Calculations on a free-standing (-111) film of 6 cation layers cut from monoclinic (P21/c) HfO2 (bare, doped with 2 Sm for Hf and 1 O vacancy per 44 Å² cell, dopants in the second cation layer) with PBEsol on r²SCAN+rVV10 geometries (remark: not checked against measurements) yield a solution energy (taking up bixbyite Sm2O3 and giving off monoclinic HfO2) of 0.465 eV per Sm and a doping-induced change in the vacuum level difference (dopant-side surface minus opposite surface) of 0.00 eV.